We ran DFT (LDA) on Tl<sub>2</sub>TeI<sub>6</sub> (Fm-3m, no. 225) (remark: doubtful) and found that its directionally averaged hole effective mass (harmonic mean) is 0.642 m0. We ran WC on Ruddlesden-Popper ZrSr<sub>2</sub>O<sub>4</sub> (-2.4% uniaxial deformation along [001], cell otherwise fixed) and found that its directionally averaged hole effective mass (harmonic mean) is 1.458 m0, its strain energy is 7.090 meV per atom and its uniaxial tensile stress (negative in compression) is -6.369 GPa. We ran DFT (r2SCAN) on Ba3B2As4 (P212121) and found that its directionally averaged hole effective mass (harmonic mean) is 1.682 m0. We ran DFT (LDA) on TiGe<sub>3</sub>O<sub>8</sub> (Immm, no. 71) (constrained to the TiSi<sub>3</sub>O<sub>8</sub> lattice) and found that its directionally averaged hole effective mass (harmonic mean) is 1.354 m0.